First-principles data

Hg8Cu16Si7PoTe32 in P-42m, No. 111 by HSEsol → theoretical bandgap energy 0.65 eV